Computed values

N occupying the oxygen site in amorphous 1:1:4 In-Ga-Zn oxide, O site, originally CN = 4 with r(O–Zn) = 1.99, 2.03, 2.04, 2.09 Å / r2SCAN (remark: a learned potential made the glass; not checked against measurements, and a related check on crystals missed; a single hole may be bound too weakly; one site in one model) / (1+/0) level's depth below the conduction band minimum 0.97 eV / (0/1-) level's depth below the conduction band minimum 0.67 eV / (1+/0) level relative to the valence band maximum 0.23 eV / (0/1-) level relative to the valence band maximum 0.53 eV
4-layer stack of BN in Ab Bc Ca Ab stacking, bottom-up stacking notation, uppercase anions, clamped-ion calculation with symmetric dual-gate doping and 300 K carriers, vacuum potentials extrapolated to the plane halfway between the outermost atoms and taken as top minus bottom / rev-vdW-DF2 with spin-orbit coupling (remark: the same calculation in r2SCAN+rVV10 missed its lab check) / potential step at a hole density of 3×10¹³ cm⁻² 21.1 mV / potential step at a hole density of 1×10¹³ cm⁻² 145.7 mV / potential step at a hole density of 0.3×10¹³ cm⁻² 325.7 mV / step in electrostatic potential with no mobile charge carriers 415.6 mV
β-Si3N4(0001) with 6.0 F and 6.0 NH per nm² and adsorbed N2, adsorbed without dissociation, 0.67/nm² / r²SCAN+rVV10 / net charge of the adsorbed species by Bader partitioning 0.01 e / change in vacuum level on adsorption -0.02 eV
O vacancy near the interface in HfO2/SiO2/Si(001), 2.7 Å into the amorphous SiO2 from interface 2, the first interface of SiO2 with HfO2, at a site bonded to 2 Si / HSE06 (remark: one site in one model) / total spin moment in charge state 0 0.00 μB / shortest Si–Si internuclear distance across the vacancy with defect charge q = 0 2.41 Å